interstitial O in amorphous Ga-Zn oxide (Ga:Zn = 1:5), at a site where it rests at charge 0 as a peroxide ion, with O bonded to Ga at 1.93 Å, Zn at 2.03 Å, Zn at 2.18 Å, and O bonded to Zn at 2.07 Å, Ga at 2.25 Å, Fermi level at the conduction band minimum, against ½O2 by r²SCAN (remark: a learned potential made the glass; not checked against measurements, and a related check on crystals missed; one site in one model) → formation energy of the defect in the 0 charge state 0.94 eV, formation energy of the defect in the -2 charge state -1.12 eV
Al(acac)(CH₃) adsorbed on Al/Rh-terminated RhAl(110), acac: acetylacetonate by RPBE//rev-vdW-DF2 (remark: the same calculation in rev-vdW-DF2 missed its lab check) → ΔE_form (ref. Al(s), CH₄(g), H₂O(g), H₂(g)) 5.17 eV
Co(CH3C(O)CHC(CH2)O)(acac)2 adsorbed on Si-terminated CoSi2(111), acac: acetylacetonate by rev-vdW-DF2 (remark: this method missed its lab check; some starts fell apart, so it may be short-lived) → ΔE_form (ref. Co(s), CH₄(g), H₂O(g), H₂(g)) 14.42 eV
cyclo[CH₂CH₂CH₂CH₂CH₂CH](ads) on Ir(211) by r²SCAN+rVV10//rev-vdW-DF2 (remark: the same calculation in rev-vdW-DF2 missed its lab check) → formation energy with CH₄(g) and H₂(g) as reference states 3.40 eV
CH₃C(CH₂)N* on the Si-terminated hexagonal MoSi₂(101̄1) surface by r²SCAN+rVV10//rev-vdW-DF2 (remark: the same calculation in rev-vdW-DF2 missed its lab check) → formation energy E_f with respect to gaseous CH₄, NH₃ and H₂ 2.40 eV
Cl on O's site in amorphous InGaZnO4 of low density (5.24 g/cm³), mean over sites, Fermi level at the conduction band minimum, against ½Cl2 and ½O2 by HSE (remark: a learned potential made the glass; not checked against measurements) → formation energy of the defect in the +1 charge state 1.58 eV
substitutional nitrogen impurity (N_O) in an amorphous oxide of In and Zn in the atomic ratio 1:2, E_F = E_C, relative to ½N₂ and ½O₂, O site bonded in the pristine host to Zn at 1.92, 1.99 and 2.08 Å and In at 2.10 Å by r²SCAN (remark: a learned potential made the glass; not checked against measurements, and a related check on crystals missed; a single hole may be bound too weakly; one site in one model) → formation energy of the defect in the 0 charge state 4.49 eV
single Cl-for-O substitution in an amorphous oxide with cation composition In:Ga:Zn = 5:1:3, Fermi level at the conduction band edge, reference states ½Cl₂ and ½O₂, oxygen site with original nearest neighbors Zn (2.10 Å) and In (2.10, 2.12, 2.33 Å) by HSE06 (relaxed in HSE06) (remark: a learned potential made the glass; not checked against measurements; one site in one model) → formation energy of the defect in the +1 charge state 1.39 eV
CH₃N(CH)CH on the mixed aluminum/iridium-terminated IrAl (110) surface by r²SCAN+rVV10//rev-vdW-DF2 (remark: the same calculation in rev-vdW-DF2 missed its lab check) → formation energy E_f with respect to gaseous CH₄, NH₃ and H₂ 3.05 eV
Rh(EtCp) adsorbed on Rh(111) by r²SCAN+rVV10//rev-vdW-DF2 (remark: the same calculation in rev-vdW-DF2 missed its lab check; the slab's lower magnetic state isn't used) → formation energy relative to Rh(s), CH₄(g) and H₂(g) 6.61 eV
adsorbed cyclo[CCHCHCHCHCH] on the Ru/Si-terminated CsCl-type RuSi(110) surface by rev-vdW-DF2 (remark: this method missed its lab check) → formation energy with CH₄(g) and H₂(g) as reference states 6.20 eV
CH2 adsorbed on Si/Ti-terminated C54-TiSi2(131) (axes a < b < c) by rev-vdW-DF2 (remark: this method missed its lab check) → formation energy with CH₄(g) and H₂(g) as reference states 0.39 eV
CH₂CCC on Ni/Si-terminated NiSi(111) in the presence of preadsorbed silicon (13.0 × 10¹⁴ atoms/cm²), surface cell area 1.16 nm² by r²SCAN+rVV10//rev-vdW-DF2 (remark: the same calculation in rev-vdW-DF2 missed its lab check on clean surfaces; the surface itself rearranges) → formation energy with CH₄(g) and H₂(g) as reference states 6.81 eV, E_ads − E_ads(clean surface), positive if weaker 1.55 eV
CHCC adsorbed on the Ru(0001) surface by r²SCAN+rVV10//rev-vdW-DF2 (remark: the same calculation in rev-vdW-DF2 missed its lab check) → formation energy with CH₄(g) and H₂(g) as reference states 3.90 eV
V_O near the a-Al₂O₃/a-SiO₂ interface, 5.4 Å deep in amorphous Al₂O₃ measured from interface 2, site bonded to 2 Al atoms, Fermi level at its own VBM, O₂ molecules as reservoir by HISS (remark: one site in one model; a nearby site is lower; a lower state of another sort isn't counted; includes a wider rearrangement of the stack; not converged with the cell's size; a lower structure may be missing; not checked against measurements) → formation energy, charge state +2 -3.98 eV
oxygen vacancy (V_O) close to the interface between amorphous SiO₂ and amorphous InGaZnO₄ (model 2), 5.7 Å from interface 1 in a-SiO₂, coordinated by 2 Si, E_F at the a-InGaZnO₄ VBM, chemical potential referenced to O₂ molecules by HSE (remark: one site in one model; not checked against measurements) → formation energy, charge state +2 1.77 eV, formation energy, charge state +1 4.69 eV, formation energy, charge state 0 5.06 eV